First-principles data

orthorhombic SnMoO₄ (Cmmm)
functional: r2SCAN meta-GGA
net moment: 0.33 μB per atom

monoclinic Fr₂MnI₄ (P2₁/m)
functional: r²SCAN+U+rVV10
net moment: 0.00 μB per atom